DFT results

interstitial H in amorphous In-Si oxide (In:Si = 14:1), mean over samples
functional: DD-PBE0
remark: a learned potential made the glass; not checked against measurements
conduction band minimum minus the (+1/-1) transition level from the lowest formation energy over sites in each charge state (only the hydride included for -1): -1.03 eV